Calculated properties

## ScBiO₃ [Pm3̄m, No. 221], P = 5 GPa
r²SCAN results
enthalpy relative to the R3c structure: 337.0 meV/atom